First-principles data

compound; symmetry; functional; result
Cs2ZrTe3O12; R-3m; r2SCAN+rVV10; "mass per unit volume 5.62 g/cm3; formation energy ΔE_cp relative to the most competing phases -104 meV/atom; E_coh 4.59 eV/atom"
(101)-oriented tetragonal Ti-Mn-Ru compound Ti4MnRu3 surface; P4/mmm; r2SCAN; surface energy γ 2.77 J/m^2